{"formula": "thiogallate-type CdAl2S4", "xc": "PET-OMAD-S (machine-learned potential)", "ΔHf [eV/atom]": -0.97}
{"formula": "GaBP2", "sg": "P3m1, No. 156", "xc": "DFT (PBEsol)", "lattice constant a [angstrom]": 3.487, "cell parameter along the c axis [angstrom]": 5.907, "density ρ [g/cc]": 3.804, "mean nearest-neighbour (NN) spacing [angstrom]": 2.074, "smallest first-neighbour distance of gallium [angstrom]": 2.247, "maximum first-shell Ga–neighbour separation r_max [angstrom]": 2.333}